Q: What does SOGGA give for a (101) slab of Sc5Ag4Zn in P4/mmm, no. 123 (13.2 Å thin film)?
A: The work function φ is 3.5 eV.

Task: estimate the PBEsol result for a (010) slab of La3Co2Ge4 in C2/m, no. 12 (8.3 Å thin film).
Answer: work function φ 3.4 eV

Q: What does HSE06 give for a thin film exposing the (010) face of TiIr (~8 Å slab cut parallel to {110} of the tetragonal parent structure, with Co occupying the outermost Ir sites) (remark: doubtful)?
A: The work function φ is 4.1 eV.

Q: What does PBEsol give for a (10-10) slab of YRhZn in P-62m, no. 189 (6.1 Å thin film)?
A: The work function φ is 3.4 eV.

Task: estimate the N12 result for a (10-10) slab of MgAu2AgAl2 in P-3m1, no. 164 (3.9 Å thin film).
Answer: work function φ 3.8 eV

Task: estimate the PBEsol result for a (110) slab of Y3PdCu2 in P4/mmm, no. 123 (4.9 Å thin film).
Answer: work function φ 3.1 eV

Task: estimate the r2SCAN+SOC result for a (001) slab of Ag2In in Cmcm, no. 63 (4.8 Å thin film).
Answer: work function φ 4.3 eV

Q: What does r²SCAN give for a (100) slab of Au9Sn in C2/m, no. 12 (18.6 Å thin film)?
A: The work function φ is 5.1 eV.

Task: estimate the HSE06 result for the (10-10) surface of Au7Cu2 in P-62m (6.7 Å film) (remark: doubtful).
Answer: work function φ 5.1 eV

Task: estimate the HSEsol result for a (001) slab of Y5GeTe4 in I4/m, no. 87 (6.0 Å thin film).
Answer: work function φ 3.3 eV

Task: estimate the r²SCAN result for the (11-20) surface of BaSr2Cu in R-3m (6.5 Å film).
Answer: work function φ 2.5 eV

Task: estimate the PBEsol result for a (110) slab of DyAu2In in Fm-3m, no. 225 (4.9 Å thin film).
Answer: work function φ 3.6 eV

Q: What does HSE06 give for the (100) surface of CaNiCN in P4/nmm (5.1 Å film)?
A: The work function φ is 2.9 eV.

Task: estimate the OFR2 result for a nanosheet of Nb2Se3 (remark: doubtful).
Answer: work function φ 5.2 eV

Task: estimate the HSE06 result for a (001) slab of YPdGa in Pnma, no. 62 (11.3 Å thin film).
Answer: work function φ 3.1 eV

Q: What does WC give for a thin film exposing the (100) face of Au8Ag3 (≈13-Å-thick layer, film plane {510} in the underlying cubic frame)?
A: The work function φ is 4.7 eV.

Q: What does HSE06 give for the (110) surface of MgMnRhPt in F-43m (4.3 Å film) (remark: doubtful)?
A: The work function φ is 4.2 eV.

Q: What does r²SCAN give for a (010) slab of PdAu4Al in Amm2, no. 38 (4.0 Å thin film)?
A: The work function φ is 4.9 eV.

Q: What does r²SCAN give for a (100) slab of MgLaGa2Al in I-4m2, no. 119 (10.8 Å thin film)?
A: The work function φ is 3.9 eV.

Task: estimate the r²SCAN result for the (110) surface of Y4RuNi3 in P4/mmm (11.8 Å film).
Answer: work function φ 3.4 eV

Task: estimate the r2SCAN+D3(BJ) result for a sheet of Ta2CrS6 in C2/m (2 layers).
Answer: work function φ 5.3 eV

Q: What does LDA give for Se substituting for Cl in a sheet of OsO2Cl2 (1 in 8) (remark: doubtful)?
A: The work function φ is 6.6 eV.

Task: estimate the r²SCAN result for a (100) slab of dinickel silicide (Ni2Si) in P4/nmm, no. 129 (8.5 Å thin film).
Answer: work function φ 4.8 eV
In experiments on Ni2Si (Pnma), the work function is 4.94 eV.

Task: estimate the SG4 result for a thin film exposing the (100) face of YRh2B2C (t ≈ 8 Å, outermost Rh atoms replaced with Ir).
Answer: work function φ 4.5 eV